Simulation summary

compound  symmetry  system  functional  result
D022 HfAl3  -  (101) facet  GGA-PBE  E_vac − EF 4.30 eV
ScPt2Si2  C2/m  -  GGA-PBEsol  formation energy -0.98 eV/atom